Computed values

When H-substituted O site in an a-SiO2 stack with Mo(110) electrodes on both sides and 1.8 more O per square nanometre (in amorphous SiO2, 9.2 Å from the outermost electrode layer at interface 1, site with 2 Si nearest neighbours, areal density 8.9×10¹³ cm⁻²) is calculated with LAK (remark: one site in one model), the formal charge state of the defect at the electrode's EF is 0.00 e, the defect-to-electrode electron transfer (Bader charge analysis) is -0.03 and the qB(H), the net Bader charge is -0.72 e.
We ran DFT-LDA on wurtzite ZnO co-doped with Li (16.7% of cation sites) and In (16.7% of cation sites) (0 GPa, Zn32Li8In8O48 quasirandom supercell, single configuration, one polar domain) (remark: not checked against measurements; the gap is narrow, which makes responses unsure) and found that its piezoelectric stress coefficient e33 is 2.13 C/m2, its piezoelectric stress coefficient e31 is -0.81 C/m2, its piezoelectric stress coefficient e15 is -0.58 C/m2 and its effective thin-film piezoelectric coefficient e31,f is -2.28 C/m2.
We ran transition-state theory on rev-vdW-DF2//r²SCAN+rVV10 on MoOCl4 adsorbed on SiC (4H polytype, (0001) surface, one OH bound to each top Si) (0.98 nm² surface unit cell) (remark: not checked against measurements; an electron probably moves on adsorption; on the hexagonally stacked one of this polytype's two terraces) and found that its common logarithm of k_des in s⁻¹ for the molecularly adsorbed species leaving intact at 150 °C is 12.3.
We ran CCSD(T)//ωB97X-D3(BJ) on gaseous RhBr3 (name: rhodium tribromide) (remark: not checked against measurements; a ground state's spin is unsure; not a one-electron transition, so may not be a spectrum's first strong band) and found that its VDE (anion) is 4.55 eV.
We ran r²SCAN+rVV10//PBE0-D3(BJ) on the gas-phase reaction Al(CH3O)Cl2 → AlCl2 + CH3O (remark: not checked against measurements) and found that its enthalpy of reaction at 298 K is 441.6 kJ mol⁻¹.
We ran r²SCAN+rVV10 on an O atom (in C5O5W; bonded to C; O-C 1.15 Å; one of 3 alike) of reacted W(CO)6 (split into C5O5W (on Si) and CO (on Si)) on clean Si(100)-p(2×2) with buckled dimers (coverage 0.85 × 10¹⁴ cm⁻²) (remark: other products may be lower) and found that its perpendicular height above the outermost heavy atom of the adsorbate-free substrate is 1.8 Å.
We ran DFT (r2SCAN) on a single N-for-O substitution in an amorphous oxide with cation composition In:Ga:Zn = 5:1:6 (charge -1, as a nitride ion, with N bonded to In at 2.17 Å, In at 2.23 Å, In at 2.24 Å, In at 2.30 Å) (remark: a learned potential made the glass) and found that its maximum harmonic wavenumber ν̃_max of the defect atoms, host held fixed is 578 cm-1 and its Bader effective charge of that N is -1.56 e.
When CH3CHCHCH2* → CH2CHCHCH2* + H* on Mo(110) is calculated with harmonic transition-state theory on optB88-vdW//rev-vdW-DF2 (remark: the same calculation in rev-vdW-DF2 missed its lab check on barriers), the log10 of the forward rate coefficient in s⁻¹ at 200 °C is 10.4, the log10 of the forward rate coefficient in s⁻¹ at 300 °C is 10.9, the log10 of the forward rate coefficient in s⁻¹ at 400 °C is 11.3 and the log10 of the reverse rate constant in s⁻¹ at 300 °C, per site at unit coverages is 5.9.
When Fe on Ga's site next to a vacancy of Ga in wurtzite GaN (P63mc) (charge -3, spin 5/2, about C1 symmetry, nucleus: Ga with 4 N at 1.92 to 1.96 Å, 3.2 Å from the atom with the most spin, the higher in isotropic coupling's size of 2 such) is calculated with r²SCAN on HSE06 geometries (remark: the isotropic part lacks core polarization; in a test radical the isotropic part was over 25% off the all-electron value), the isotropic hf interaction constant a of ⁶⁹Ga is 9.17 MHz and the Ga-69 dipolar hyperfine constant A_dip (A∥ = A_iso + 2A_dip) is 0.80 MHz.
We ran DFT (r2SCAN) on an O atom (bonded to 2 In and 2 Zn; 2.93 Å from the defect) at an O vacancy (charge +2; the missing O was bonded to 3 In; nearest metals In at 1.9 Å, In at 2.1 Å, In at 2.6 Å, Zn at 2.9 Å and Zn at 3.3 Å) in amorphous In-Zn oxide (In:Zn = 1:1) (remark: not checked against measurements; a learned potential made the glass; without the cell's charged background, about 0.2 eV higher per unit of positive charge; with the core hole its sign may differ) and found that its initial-state contribution to the O 1s binding energy shift from the average over O atoms in the defect-free film is 0.14 eV and its defect-induced initial-state shift in the O 1s binding energy of the same atom is -0.14 eV.
We ran ωB97M-V//ωB97X-D3(BJ) on the gas-phase dissociative electron attachment e⁻ + Y(MeCp)2 → Y(MeCp)⁻ + MeCp (remark: not checked against measurements) and found that its reaction threshold energy from thermochemistry at 0 K is 3.73 eV.
We ran B3LYP-D4/C-PCM with no outer waters on the [MnF(OH)(H2O)4]⁺ cation in water (octahedrally coordinated, four unpaired electrons, S = 2) and found that its maximum harmonic frequency ω_max is 3819 cm-1.
We ran PBE0-D3(BJ) on the gas-phase reaction [AlCl2(OEt)]2 → 2 AlCl2(OEt) (remark: not checked against measurements) and found that its dissociation enthalpy at 298 K is 297.4 kJ mol⁻¹ and its entropy change of the reaction at 298 K and 1 bar is 227 J/(mol K).
When splitting of cyclo[CH(SiI3)CHCHCHCH]* into cyclopentadienyl* and SiI3* on CsCl-type RuSi(110) with mixed Ru/Si termination is calculated with RPBE//rev-vdW-DF2 (remark: not checked against measurements), the reaction energy at infinite separation of the adsorbed species is -0.90 eV.
When F on O's site in amorphous In-Ga oxide (In:Ga = 3:1) (at an O site originally bonded to Ga at 1.81 Å, Ga at 1.99 Å, In at 2.10 Å) is calculated with HSE06 (relaxed in HSE06) (remark: a learned potential made the glass; not checked against measurements; one site in one model; includes a lasting rearrangement of the glass), the E_CBM - E(+/-) is -0.92 eV.
We ran RPBE//rev-vdW-DF2 on Rh(C2H4)2Cp adsorbed on Rh(111) precovered with 5.7 NH per nm² (1.57 nm² cell) (remark: the same calculation in rev-vdW-DF2 missed its lab check on clean surfaces) and found that its formation energy (against Rh(C2H4)2Cp(g)) is 0.18 eV.